Computed values

Formula, System, Method, Remark, Result
Ta at the bcc Mo Σ17 (530)[001] symmetric tilt grain boundary, one solute atom per 0.87 nm², DFT-r2SCAN, only its sign was checked against measurements, Rice-Wang change in the work of separation per solute atom (negative if embrittling) (solute left where the cleavage finds it) 0.18 eV; change in the work of separation per area (solute left where the cleavage finds it) 0.03 J/m²
fcc Cu Σ11 (332)[1-10] symmetric tilt grain boundary containing Cl solute, one solute atom per 1.20 nm², DFT-PBEsol, only its sign in r2SCAN was checked against measurements, Rice-Wang change in the work of separation per solute atom (negative if embrittling) (solute left where the cleavage finds it) -1.86 eV